Calculated properties

Q: What does r2SCAN+SOC give for SrYZn2Ga2 (C2/m)?
A: The DOS near E<sub>F</sub> (about ±0.4 eV) is 0.345 states/eV per atom.

Q: What does HSE give for the (110) surface of Zr<sub>3</sub>Sr<sub>2</sub>O<sub>8</sub> (C2/m) (t<sub>film</sub> = 11.2 Å)?
A: The CBM depth below vacuum is 1.33 eV.

Task: estimate the GGA-PBEsol result for the point defect Zn<sub>Si</sub> in CuYSi (P6<sub>3</sub>/mmc) (1/8 substitution).
Answer: ΔE<sub>sub</sub> 1.43 eV

Task: estimate the PET-MAD-S 1.6 (machine-learned potential) result for GaPd<sub>3</sub>Ca<sub>2</sub> (R-3m).
Answer: ΔH<sub>f</sub> -0.82 eV atom⁻¹

Task: estimate the HSE result for the (010) surface of Ba2Au2Sn (Immm) (9.6 Å film).
Answer: calculated electronic band gap 0.00 eV

Task: estimate the HSE result for rubidium tetracyanoborate (I4<sub>1</sub>/a).
Answer: calculated largest gap near E<sub>F</sub> 7.918 eV and calculated energy gap between occupied and unoccupied states 7.918 eV

Q: What does HSE give for the (001) surface of SnAg<sub>2</sub>Pd<sub>3</sub> (P2/m) (t<sub>film</sub> = 20.8 Å)?
A: The calculated electronic band gap is 0.00 eV.

Q: What does HSE give for the (010) surface of Hf<sub>3</sub>Lu<sub>4</sub>O<sub>12</sub> (P-1) (t<sub>film</sub> = 12.1 Å)?
A: The mean nearest-neighbor separation is 2.068 Å, the film thickness (nucleus to nucleus) is 11.27 Å and the shortest interatomic distance is 1.912 Å.